Calculated properties

1. fcc Tl, r2SCAN-relaxed structure: LAK + Boltzmann transport with a constant mean free path (remark: the same calculation in r2SCAN missed its lab check; the lattice has imaginary phonons at 295 K in one or more functionals) ordinary weak-field Hall coefficient at 295 K (negative if electron-like) 0.804 ×10⁻¹⁰ m³/C
2. dissociation of SiH<sub>2</sub>N(C(CH<sub>3</sub>)(NCH<sub>3</sub>))(CH<sub>3</sub>)* into SiHN(C(CH<sub>3</sub>)(NCH<sub>3</sub>))(CH<sub>3</sub>)* and H* on Rh(111): harmonic transition-state theory on RPBE//rev-vdW-DF2 (remark: no saddle was found on the path; a reactant or product has no intact minimum) log10 of the backward rate constant in s⁻¹ (300 °C, per site at unit coverages) 9.1
3. SiCl<sub>2</sub>I* → SiCl<sub>2</sub>* + I* on the Si-terminated TaSi<sub>2</sub>(10-12) surface: harmonic transition-state theory on rev-vdW-DF2 (remark: this method missed its lab check on barriers) log10 of the forward rate constant in s⁻¹ (200 °C) 11.7, log10 of the forward rate constant in s⁻¹ (300 °C) 11.9, log10 of the forward rate constant in s⁻¹ (400 °C) 12.0
4. O vacancy at the 180° domain wall on (10-10) in wurtzite ZnO, zigzag-type IDB*, defect charge state +2, defect coverage of one per 101 Å² of wall, planar wall displacement: HSE06 on r2SCAN+rVV10 geometries (remark: not checked against measurements) barrier for the same area of wall without the defect 1.474 eV
5. single-silanol-terminated (101) surface of α-cristobalite SiO<sub>2</sub> with a hydroxyl density of 4.9 nm⁻², etch step (*O)3Ti(OH) + HF(g) + H2O(g) → (*O)3TiF + H2O(g) + H2O(g) (HF replacing OH, with H2O as the proton's relay; Ti in place of the reacting Si atom), cell area 1.63 nm²: r2SCAN+rVV10 (remark: not checked against measurements) reaction energy (from the separated reactants to the separated products) -0.40 eV, reaction energy (from the separated reactants to the adsorbed products, before desorption) -1.81 eV, desorption energy of both gaseous products 1.41 eV
6. OH_ads → H_ads + O_ads on Al<sub>3</sub>Sc(111), Al/Sc-terminated: harmonic transition-state theory on RPBE//rev-vdW-DF2 log10 of the forward rate constant in s⁻¹ (200 °C) 4.6, log10 of the forward rate constant in s⁻¹ (300 °C) 6.1, log10 of the forward rate constant in s⁻¹ (400 °C) 7.1, log10 of the backward rate constant in s⁻¹ (300 °C, per site at unit coverages) -3.4
7. a-InGaZnO<sub>4</sub> (cooling rate 270 K/ps), O atom (bonded to 1 In and 2 Ga at 1.86 to 2.14 Å), quenched, defect-free, sample ID 6: r2SCAN with semicore states (remark: such values missed their lab check; a learned potential made the glass) quadrupole coupling C_Q of ¹⁷O 4.73 MHz
8. gas-phase dissociative ionization e⁻ + NbO(OMe) → Nb(OMe) + O⁺ + 2 e⁻: r2SCAN-D4//ωB97X-D3(BJ) (remark: not checked against measurements) thermochemical threshold energy at 0 K 21.22 eV
9. Ni5Ga3 (space group Cmmm), with the a axis shorter than b: RPBE + Boltzmann transport (remark: the same calculation in r2SCAN missed its lab check) electron mean free path at 295 K, as ρλ over the phonon-limited resistivity (along a) 8.29 nm, electron mean free path at 295 K, as ρλ over the phonon-limited resistivity (along b) 8.37 nm, electron mean free path at 295 K, as ρλ over the phonon-limited resistivity (along c) 8.23 nm, current-weighted electron mean free path at 295 K (along a) 9.46 nm, current-weighted electron mean free path at 295 K (along b) 9.49 nm, current-weighted electron mean free path at 295 K (along c) 9.06 nm
10. aqueous-phase [Pb(C<sub>2</sub>H<sub>6</sub>O<sub>7</sub>P<sub>2</sub>)(H<sub>2</sub>O)<sub>3</sub>], roughly square pyramidal, singlet, ligand bound by 2 phosphoryl O, protonated at alcohol O and phosphoryl O ×2; ligand, in any protonation state: 1-hydroxyethane-1,1-diphosphonate: B3LYP-D4/C-PCM with 12 explicit outer waters mean bond length from Pb to the ligand's phosphoryl O 2.478 Å, mean bond length from Pb to water 2.641 Å, number of hydrogen bonds donated to the outer waters 5, number of hydrogen bonds accepted from the outer waters 7
11. gas-phase dissociative ionization e⁻ + HfH(iPr)3 → Hf(iPr)3⁺ (rearranged) + H + 2 e⁻: ωB97M-V//ωB97X-D3(BJ) (remark: not checked against measurements) thermochemical threshold energy at 0 K 8.53 eV
12. splitting of CHNC* into co-products CH* and CN* on the (111) face of iridium: RPBE//rev-vdW-DF2 (remark: not checked against measurements) reaction energy (each species adsorbed separately) -0.58 eV